{"compound": "ordered LiCl0.8Br0.2", "space_group": "R-3m", "method": "PET-OMat-S (machine-learned potential)", "lowest zone-center optical phonon frequency (negative if imaginary) [cm-1]": 50.71}